Computed values

SrRh₂B₂ (Fddd, #70); HSE06; calculated electronic band gap 0.0 eV
RhSb₃S₈ (R3̄m, #166), two-dimensional (2D) nanosheet, 2-layer-thick film; rev-vdW-DF2; calculated electronic band gap 0.0 eV
CsRbMn₂Br₆ (P6̄m2, #187); HSE06 (remark: not the ground state); calculated electronic band gap 3.8 eV
Mg₅STe₃Se (Cm, #8); DD-PBE0; calculated electronic band gap 3.1 eV
MgPb₄S₂Se₃ (R3m, #160), (112̄0) facet, 8.3 Å thin film; HISS+SOC (remark: doubtful: the cells may differ in a second way, such as a distortion that only some of them made, so their differences needn't come from the stated change); calculated electronic band gap 1.9 eV
YSI (Pmmn, #59); HSE06+D3; calculated electronic band gap 3.7 eV
MgAs₂O₆ (P3̄1m, #162), (112̄0) facet, 9.6 Å thin film; r2SCAN; calculated electronic band gap 2.7 eV
LiLa₂AgO₂Se₂ (P4̄m2, #115); HSE06; calculated electronic band gap 3.0 eV
BaInGa2Ge (C2), (100) surface, 9.7 Å film; HSE06; calculated electronic band gap 0.0 eV
CsAgBr₂ (P4/nmm, #129), (001) facet, 10.1 Å thin film; MS-B86bl; calculated electronic band gap 2.3 eV
UIr₂Ge₂ (P4/nmm, #129); HSE06 (remark: not the ground state); calculated electronic band gap 0.0 eV
Hf3Zr3Fe8In2 (Cm); HSE06; calculated electronic band gap 0.0 eV
Sc2PdAg (Fm-3m), (110) surface, 7.0 Å film; HSE06; calculated electronic band gap 0.0 eV
CsVSSe₂ (P1̄, #2); HSE12; calculated electronic band gap 1.2 eV
SrLaPt₂As₂ (P3̄m1, #164); HSE06; calculated electronic band gap 0.0 eV
CdI2-type VBr₂ (P3̄m1, #164), two-dimensional (2D) nanosheet, 2-layer-thick film; evGW0@r²SCAN (remark: not the ground state); calculated electronic band gap 4.9 eV
TaNi4P2 (P42/mnm), (001) surface, 5.2 Å film; r2SCAN; calculated electronic band gap 0.0 eV
Sc₅Co (C2/m, #12); HSEsol; calculated electronic band gap 0.0 eV
Pb4SnS3Se2 (Imm2); HISS+SOC; calculated electronic band gap 0.2 eV
Cs₂PbCl₆ (P3̄m1, #164), (101̄0) facet, 18.9 Å thin film; r²SCAN+D3(BJ); calculated electronic band gap 2.0 eV
Pd₆Cu₂Ge (C2/m, #12); PBEsol; calculated electronic band gap 0.0 eV
CsRb3Pd2H4 (Amm2); HSE06; calculated electronic band gap 1.6 eV
Zr4NbGa3 (I4/mcm), (101) surface, 4.7 Å film; HSE06; calculated electronic band gap 0.0 eV
Pt3Cu2In (Cmmm); PBEsol; calculated electronic band gap 0.0 eV